Simulation summary

Q: What does GGA-PBEsol give for Ba$_6$Se$_3$Te$_2$S in C2/m, #12?
A: The hole mass (harmonic mean over directions) is 0.444 m_e, the shear modulus (Hill average) is 21.23 GPa, the Young's modulus (Hill average) is 53.61 GPa, the highest zone-centre vibration of the computed cell is 180.3 cm⁻¹, the energy of mixing from Ba2SeTe and Ba2SeS in the P4/mmm structure is 0.343 meV/atom and the Poisson's ratio (Hill average) is 0.263.

Task: estimate the GGA-PBEsol result for Na$_3$VS$_3$Se in R3m, #160 (remark: doubtful).
Answer: hole mass (harmonic mean over directions) 4.798 m_e

Q: What does DFT-LDA give for SnGeBi$_2$Te$_5$ in R3m, #160 (remark: doubtful: the gap is so narrow that the bands may be inverted)?
A: The hole mass (harmonic mean over directions) is 0.362 m_e.

Task: estimate the TASK result for Ca$_2$ScAgO$_4$ in P4/mmm, #123 (remark: doubtful).
Answer: hole mass (harmonic mean over directions) 1.073 m_e

Q: What does LDA (VWN) give for rock salt SrO in Fm$\bar{3}$m, #225?
A: The hole mass (harmonic mean over directions) is 0.812 m_e.

Task: estimate the r²SCAN+rVV10 result for BaOCl in C2/m, #12.
Answer: hole mass (harmonic mean over directions) 6.263 m_e

Task: estimate the GAM result for Ca$_2$LaNbO$_6$ in R3, #146.
Answer: hole mass (harmonic mean over directions) 3.464 m_e

Task: estimate the DFT-LDA result for Rb$_2$In$_4$IClBr$_4$ in Cmmm, #65.
Answer: hole mass (harmonic mean over directions) 0.376 m_e and highest zone-centre vibration of the computed cell 154.4 cm⁻¹

Q: What does r2SCAN meta-GGA give for AgAlTe$_2$ in P3m1, #156 (remark: doubtful: the gap is so narrow that the bands may be inverted)?
A: The hole mass (harmonic mean over directions) is 0.364 m_e.

Q: What does GLLB-SC give for CdMg$_3$S$_2$Te$_2$ in Pm, #6 (remark: doubtful)?
A: The hole mass (harmonic mean over directions) is 0.499 m_e.

Task: estimate the GGA-PBEsol result for MgCdHgTe$_3$ in Imm2, #44.
Answer: hole mass (harmonic mean over directions) 0.162 m_e, shear modulus (Hill average) 13.11 GPa, Young's modulus (Hill average) 35.42 GPa, Poisson's ratio (Hill average) 0.351 and longitudinal speed of sound in a polycrystal 3.118 km/s

Task: estimate the r2SCAN meta-GGA result for Fr$_5$HF$_4$ in I4/m, #87 (remark: doubtful).
Answer: hole mass (harmonic mean over directions) 1.437 m_e

Task: estimate the vdW-DF-cx result for RbPbIrH$_6$ in F$\bar{4}$3m, #216 (remark: doubtful).
Answer: hole mass (harmonic mean over directions) 1.314 m_e

Task: estimate the r2SCAN meta-GGA result for Pb4Sn2SeTe5 in P3m1 (remark: doubtful).
Answer: hole mass (harmonic mean over directions) 0.106 m_e

Q: What does r2SCAN meta-GGA give for Na$_2$B$_2$ZrO$_6$ in R$\bar{3}$m, #166?
A: The hole mass (harmonic mean over directions) is 1.702 m_e.

Q: What does r2SCAN meta-GGA give for CsRbLa$_2$O$_4$ in P$\bar{6}$m2, #187?
A: The hole mass (harmonic mean over directions) is 1.631 m_e.

Task: estimate the r2SCAN meta-GGA result for BaCaPI in R3m, #160 (remark: doubtful).
Answer: hole mass (harmonic mean over directions) 0.965 m_e

Q: What does GGA-PBEsol give for BaAgAuSe$_2$ in Cmme, #67?
A: The hole mass (harmonic mean over directions) is 0.256 m_e, the shear modulus (Hill average) is 15.82 GPa, the Young's modulus (Hill average) is 43.31 GPa, the Poisson's ratio (Hill average) is 0.369 and the longitudinal speed of sound in a polycrystal is 3.050 km/s.

Task: estimate the GGA-PBEsol result for Mg$_2$Cd$_2$ZnSe$_5$ in Imm2, #44.
Answer: hole mass (harmonic mean over directions) 0.328 m_e, shear modulus (Hill average) 16.84 GPa, Young's modulus (Hill average) 45.62 GPa, Poisson's ratio (Hill average) 0.354 and longitudinal speed of sound in a polycrystal 3.999 km/s

Task: estimate the rVV10 result for Pb$_4$Br$_4$I$_3$Cl in Cm, #8.
Answer: hole mass (harmonic mean over directions) 1.104 m_e and highest zone-centre vibration of the computed cell 148.0 cm⁻¹

Task: estimate the LAK result for Cu$_2$ZnSiSTe$_3$ in Cm, #8.
Answer: hole mass (harmonic mean over directions) 0.322 m_e

Q: What does r2SCAN meta-GGA give for MgYCuAsP in Cm, #8 (remark: doubtful: the gap is so narrow that the bands may be inverted)?
A: The hole mass (harmonic mean over directions) is 0.243 m_e.

Q: What does GGA-PBEsol give for Ba$_3$HfSn$_2$O$_9$ in P$\bar{3}$m1, #164 (remark: doubtful)?
A: The hole mass (harmonic mean over directions) is 1.091 m_e.

Task: estimate the PBEsol+D3(BJ) result for MgZnGe$_2$As$_4$ in I$\bar{4}$, #82.
Answer: hole mass (harmonic mean over directions) 0.084 m_e, shear modulus (Hill average) 30.49 GPa, Young's modulus (Hill average) 79.76 GPa, highest zone-centre vibration of the computed cell 326.9 cm⁻¹, energy of mixing from MgGeAs2 and ZnGeAs2 in the I-42d structure 10.13 meV/atom and Poisson's ratio (Hill average) 0.308